Computed values

compound	system	functional	remark	result
reaction RuCp2* + O* → Ru(Cp)* + cyclo[CH(O)CHCHCHCH]* on Ru(10-15) precovered with 8.9 O per nm²	1.69 nm² of surface per periodic cell	harmonic transition-state theory on RPBE//rev-vdW-DF2	the layer rearranges into a higher form than its reference, and a lower one may exist; an adsorbate's ring lies on the surface, and has nearly left its metal; the layer rearranges into a lower form than its reference; the layer has a lower arrangement that the search missed; the barrier may be far too high, as the path may not begin at the reactant's lowest pose; the search may have missed a lower arrangement of the layer; the barrier may be too low, as DFT didn't follow the whole path; a lower path may have been missed; only an estimate, as no saddle converged; may be too fast, as any rise to the separated fragments isn't counted	log10 of the forward rate constant in s⁻¹ at 200 °C, per site at unit coverages 0.6; log10 of the forward rate constant in s⁻¹ at 300 °C, per site at unit coverages 2.9; log10 of the forward rate constant in s⁻¹ at 400 °C, per site at unit coverages 4.4
the reaction CH3* → CH2* + H* on Rh(100)	-	harmonic transition-state theory on RPBE//rev-vdW-DF2	-	log10 of the forward rate constant in s⁻¹ at 200 °C 9.7; log10 of the forward rate constant in s⁻¹ at 300 °C 10.3; log10 of the forward rate constant in s⁻¹ at 400 °C 10.7; log10(k_rev/s⁻¹) at 300 °C, per site at unit coverages 8.6